DFT results

non-crystalline La0.9Zr0.1O1.55 by r2SCAN+rVV10 (remark: a learned potential made the glass; this method failed its lab check; its conductivities tend to be low) -> harmonic Allen-Feldman heat conductivity at room temperature 0.702 W/(m·K), α(300 K) 0.339 mm²/s
melt-quenched amorphous HfO2-Al2O3-TiO2 (molar ratio 78.2:11.7:10.1) by r2SCAN+rVV10 (remark: a learned potential made the glass; this method failed its lab check; its conductivities tend to be low) -> harmonic Allen-Feldman heat conductivity at room temperature 0.823 W/(m·K), α(300 K) 0.327 mm²/s
amorphous Zr61Nb39 oxide by r2SCAN+rVV10 (remark: a learned potential made the glass; this method failed its lab check; its conductivities tend to be low) -> harmonic Allen-Feldman heat conductivity at room temperature 0.965 W/(m·K), α(300 K) 0.395 mm²/s
non-crystalline Ge28Se12Te60 by r2SCAN+rVV10 (remark: a learned potential made the glass; this method failed its lab check; its conductivities tend to be low) -> harmonic Allen-Feldman heat conductivity at room temperature 0.128 W/(m·K), α(300 K) 0.108 mm²/s
non-crystalline As5Se15Te80 by r2SCAN+rVV10 (remark: a learned potential made the glass; this method failed its lab check; its conductivities tend to be low) -> harmonic Allen-Feldman heat conductivity at room temperature 0.143 W/(m·K), α(300 K) 0.125 mm²/s
amorphous Ga94Hf6 oxide by r2SCAN+rVV10 (remark: a learned potential made the glass; this method failed its lab check; its conductivities tend to be low) -> harmonic Allen-Feldman heat conductivity at room temperature 0.903 W/(m·K), α(300 K) 0.346 mm²/s
non-crystalline Ti0.72Ta0.28O2.14 by r2SCAN+rVV10 (remark: a learned potential made the glass; this method failed its lab check; its conductivities tend to be low) -> harmonic Allen-Feldman heat conductivity at room temperature 0.962 W/(m·K), α(300 K) 0.382 mm²/s
non-crystalline HfOxNy (N/(N+O) = 0.31) by r2SCAN+rVV10 (remark: a learned potential made the glass; this method failed its lab check; its conductivities tend to be low) -> harmonic Allen-Feldman heat conductivity at room temperature 0.830 W/(m·K), α(300 K) 0.334 mm²/s
non-crystalline Si0.69Mg0.31OxNy (N/(N+O) = 0.25) by r2SCAN+rVV10 (remark: a learned potential made the glass; this method failed its lab check; its conductivities tend to be low) -> harmonic Allen-Feldman heat conductivity at room temperature 1.13 W/(m·K), α(300 K) 0.531 mm²/s
non-crystalline Ge49Se18Te33 by r2SCAN+rVV10 (remark: a learned potential made the glass; this method failed its lab check; its conductivities tend to be low) -> harmonic Allen-Feldman heat conductivity at room temperature 0.181 W/(m·K), α(300 K) 0.131 mm²/s
non-crystalline Ge24Se24Si26Te26 by r2SCAN+rVV10 (remark: a learned potential made the glass; this method failed its lab check; its conductivities tend to be low) -> harmonic Allen-Feldman heat conductivity at room temperature 0.153 W/(m·K), α(300 K) 0.120 mm²/s
amorphous Ge33Si8S30Se29 by r2SCAN+rVV10 (remark: a learned potential made the glass; this method failed its lab check; its conductivities tend to be low) -> harmonic Allen-Feldman heat conductivity at room temperature 0.193 W/(m·K), α(300 K) 0.137 mm²/s